Task: estimate the r2SCAN with HSE06 band edges result for a Ba-for-K substitution in palmierite (K2Pb(SO4)2) (remark: further charges may be stable).
Answer: number of singly occupied orbitals in the +1 charge state 0.00 and number of singly occupied orbitals in the 0 charge state 1

Q: What does r2SCAN with HSE06 band edges give for an O-for-Se substitution in BiCoSe (space group P213)?
A: The number of singly occupied orbitals in the +1 charge state is 1 and the number of singly occupied orbitals in the 0 charge state is 0.00.

Q: What does r2SCAN with HSE06 band edges give for a Cl-for-O substitution in La6WO12 (space group R-3) (crystallographic site 18f, atomic coordinates (0.04, 0.86, 0.89))?
A: The number of singly occupied orbitals in the +1 charge state is 0.00 and the number of singly occupied orbitals in the 0 charge state is 1.

Q: What does r2SCAN+rVV10 with HSE06 band edges give for a missing Zn atom in ZnBr2 (space group I41/acd)?
A: The number of singly occupied orbitals in the +1 charge state is 1, the number of singly occupied orbitals in the 0 charge state is 0.00, the number of singly occupied orbitals in the -1 charge state is 1 and the number of singly occupied orbitals in the -2 charge state is 0.00.

Task: estimate the r2SCAN+rVV10 with HSE06 band edges result for a missing S atom in ordered W0.25Mo0.75S2 (space group P-6m2) (Wyckoff position 2h (1/3, 2/3, 0.44)).
Answer: number of singly occupied orbitals in the 0 charge state 0.00 and number of singly occupied orbitals in the -1 charge state 1

Task: estimate the r2SCAN with HSE06 band edges result for a Co-for-Nb substitution in BaNb2O6 (space group Pbam).
Answer: number of singly occupied orbitals in the +2 charge state 4, number of singly occupied orbitals in the +1 charge state 3, number of singly occupied orbitals in the 0 charge state 2, number of singly occupied orbitals in the -1 charge state 1, number of singly occupied orbitals in the -2 charge state 0.00 and number of singly occupied orbitals in the -3 charge state 3

Task: estimate the r2SCAN with HSE06 band edges result for a N-for-O substitution in SrTiSiO5 (space group C2/c) (crystallographic site 8f, atomic coordinates (0.19, 0.43, 0.9)) (remark: further charges may be stable).
Answer: number of singly occupied orbitals in the +3 charge state 0.00, number of singly occupied orbitals in the +2 charge state 1 and number of singly occupied orbitals in the -1 charge state 0.00

Q: What does r2SCAN with HSE06 band edges give for Al on Zn's site in Mg2ZnSeS2 (space group Cmc21) (remark: further charges may be stable)?
A: The number of singly occupied orbitals in the +1 charge state is 0.00 and the number of singly occupied orbitals in the 0 charge state is 1.

Task: estimate the r2SCAN+rVV10 with HSE06 band edges result for a C-for-O substitution in Pd(NO3)2 (space group P21/c) (4e Wyckoff site, (x, y, z) = (0.33, 0.19, 0.96)).
Answer: number of singly occupied orbitals in the +1 charge state 1, number of singly occupied orbitals in the 0 charge state 0.00 and number of singly occupied orbitals in the -1 charge state 1

Task: estimate the r2SCAN with HSE06 band edges result for a Zr self-interstitial in ordered Hf0.5Zr0.5O2 (space group P21) (remark: further charges may be stable).
Answer: number of singly occupied orbitals in the +4 charge state 0.00, number of singly occupied orbitals in the +3 charge state 1, number of singly occupied orbitals in the +2 charge state 0.00, number of singly occupied orbitals in the +1 charge state 1 and number of singly occupied orbitals in the 0 charge state 0.00

Q: What does r2SCAN with HSE06 band edges give for Mo on V's site in brannerite-type ZnV2O6 (space group C2/m) (remark: further charges may be stable)?
A: The number of singly occupied orbitals in the +1 charge state is 0.00 and the number of singly occupied orbitals in the 0 charge state is 1.

Task: estimate the r2SCAN with HSE06 band edges result for a missing Fe atom in arsenopyrite (FeAsS) (remark: further charges may be stable).
Answer: number of singly occupied orbitals in the +1 charge state 1 and number of singly occupied orbitals in the -1 charge state 1

Task: estimate the r2SCAN+rVV10 with HSE06 band edges result for a F-for-O substitution in C11H10O3 (space group P21) (Wyckoff position 2a (0.13, 0.5, 0.02)).
Answer: number of singly occupied orbitals in the +1 charge state 0.00 and number of singly occupied orbitals in the 0 charge state 1

Q: What does r2SCAN with HSE06 band edges give for O vacancy in corundum-type In2O3 (space group R-3c) (remark: further charges may be stable)?
A: The number of singly occupied orbitals in the +2 charge state is 0.00, the number of singly occupied orbitals in the +1 charge state is 1 and the number of singly occupied orbitals in the 0 charge state is 0.00.

Task: estimate the r2SCAN+rVV10 with HSE06 band edges result for N on Te's site in Nb2SiTe4 (space group P21/c) (site 4e at 0.38 0.52 0.62).
Answer: number of singly occupied orbitals in the 0 charge state 1 and number of singly occupied orbitals in the -1 charge state 0.00

Task: estimate the r2SCAN+rVV10 with HSE06 band edges result for an O-for-P substitution in NaP15 (space group P-1) (2i position, fractional coordinates 0.11, 0.91, 0.35).
Answer: number of singly occupied orbitals in the +1 charge state 0.00, number of singly occupied orbitals in the 0 charge state 1 and number of singly occupied orbitals in the -1 charge state 0.00